Calculated properties

Compound & Case & Theory & Remark & Thermochemical threshold E$_{th}$(0 K) [eV] \\
\hline
the gas-phase ion-pair formation e⁻ + B(CH2tBu)Cl2 → BCl2⁻ + CH2tBu⁺ (rearranged) + e⁻ & - & ωB97M-V//ωB97X-D3(BJ) & not checked against measurements & 9.43 \\
gas-phase dissociative ionization e⁻ + LuMe2 → LuMe⁺ + CH3 + 2 e⁻ & - & r2SCAN-D4//ωB97X-D3(BJ) & not checked against measurements & 8.59 \\
gas-phase dissociative ionization e⁻ + BMe2(AsH3) → BMe2⁺ + AsH3 + 2 e⁻ & - & B2GP-PLYP-D3(BJ)//ωB97X-D3(BJ) & not checked against measurements; the neutral has a lower form & 6.46 \\
electron-attachment-induced fragmentation of gaseous Os(OH) into OH⁻ and a neutral osmium atom & - & B2GP-PLYP-D3(BJ)//ωB97X-D3(BJ) & not checked against measurements; includes a large, rough spin-orbit shift & 1.90 \\
gas-phase ion-pair formation e⁻ + PHMe2 → PHMe⁺ + CH3⁻ + e⁻ & - & ωB97M-V//ωB97X-D3(BJ) & not checked against measurements & 11.61 \\
the gas-phase dissociative ionization e⁻ + InH3(AsH3) → InH2(AsH3)⁺ + H + 2 e⁻ & - & r2SCAN-D4//ωB97X-D3(BJ) & not checked against measurements & 8.96 \\
gas-phase dissociative electron attachment e⁻ + NEtMe2 → CH2NMe2 + CH3⁻ & parent molecule: ethyldimethylamine & B2GP-PLYP-D3(BJ)//ωB97X-D3(BJ) & not checked against measurements & 3.34 \\
the gas-phase ion-pair formation e⁻ + Mg(OH)(OEt) → Mg(OH)⁻ + OEt⁺ (rearranged) + e⁻ & - & ωB97M-V//ωB97X-D3(BJ) & not checked against measurements & 9.12 \\